Nb3Cl8 in P3m1 by r²SCAN+rVV10 → magnetic moment per atom 0.00 Bohr magnetons per atom
Mg3Eu2Ca4 in I4/mcm by GGA-PBE → cell volume per atom 36.7 A^3/atom
EuLiF3 in Pnma by r²SCAN → crystal density 6.08 g/cm^3, energy above the convex hull of competing phases 22 meV per atom, cohesive energy (E_coh) 4.98 eV/atom
ScP3O9 in R32 by r²SCAN → crystal density 2.00 g/cm^3, energy above the convex hull of competing phases 9 meV per atom, cohesive energy (E_coh) 5.73 eV/atom [expt.: ScP3O9 (I-43d): density = 2.48 g/cm³]
Th2GdO5F in P-3m1 by r²SCAN (remark: the magnetic order is undecided) → maximum magnetic moment on an individual atom 6.85 μB, volume magnetization μ0M 0.63 T, energy by which FM order is favored over the best competing order 0.0 meV per magnetic atom
BaSe·2H2O in P4mm by r²SCAN+rVV10 → calculated energy band gap 3.84 eV
La4O5Se2 in C2/m by r²SCAN+rVV10 → crystal density 6.24 g/cm^3, energy above the convex hull of competing phases 157 meV per atom, cohesive energy (E_coh) 6.46 eV/atom
3R-CuLaO2 by r²SCAN+D4 → E_f -2.51 eV/atom